Formula & System & Method & Remark & Length of the new F-Hf bond in the product [Å] & Length of the new C-O bond in the product [Å] \\
\hline
bare a-HfO$_2$ & ligand transfer O* + CF4 → O-CF3* + F*, which hands F to a top Hf atom (originally bonded to 5 O), 1.19 nm² slab cell & r²SCAN+rVV10 & one patch of a glass that a learned potential made & 1.89 & 1.34 \\